1. Al (space group #166): DFT-LDA calculated E$_g$ 0.0 eV; vs expt.: Al (Fm-3m): band gap 0 eV (a metal, no gap)
2. Li$_8$HfO$_6$ (space group #148), -1.5% isotropic strain within the (0001) plane: HSEsol calculated E$_g$ 7.2 eV